Computed values

Within HSE06 on r²SCAN geometries, an O atom (bonded to 2 In and 1 Ga; 3.92 Å from the defect) at an O vacancy (charge +2; the missing O was bonded to 1 In and 2 Ga; nearest metals Ga at 2.1 Å, In at 2.1 Å, Ga at 2.2 Å, Ga at 2.6 Å and Ga at 3.4 Å) in amorphous In-Ga oxide (In:Ga = 1:2) (remark: such values missed their lab check; a learned potential made the glass; includes a lasting rearrangement of the glass) is found to have a quadrupole coupling C_Q of ¹⁷O of 5.70 MHz.
An O atom (bonded to 2 In, 1 Ga and 1 Zn at 1.85 to 2.23 Å) in a-In–Ga–Zn–O with cation ratio In:Ga:Zn = 3:1:1 (quenched, defect-free, sample ID 2) was studied in LAK on r²SCAN geometries (remark: such values missed their lab check; a learned potential made the glass), where its quadrupole coupling C_Q of ¹⁷O equals 2.76 MHz.
An O atom (bonded to 2 In and 1 Ga; 3.74 Å from the defect) at an O vacancy (charge +2; the missing O was bonded to 1 In and 2 Ga; nearest metals Ga at 2.3 Å, Ga at 2.4 Å, In at 2.4 Å, Ga at 3.1 Å and Ga at 3.1 Å) in a-In-Ga-O (cation ratio In:Ga = 2:1) was studied in r2SCAN (remark: such values missed their lab check; a learned potential made the glass; the structure isn't a minimum in HSE06; includes a lasting rearrangement of the glass), where its quadrupole coupling C_Q of ¹⁷O equals 3.12 MHz and its field-gradient asymmetry η equals 0.27.
An O atom (bonded to 1 In, 1 Ga and 2 Zn at 1.92 to 2.18 Å) in InGaZnO4 in the amorphous state (quenched, defect-free, sample ID 4) was studied in r2SCAN (remark: such values missed their lab check; a learned potential made the glass; the sign means little, as η is near 1), where its quadrupole coupling C_Q of ¹⁷O equals 1.52 MHz and its field-gradient asymmetry η equals 0.93.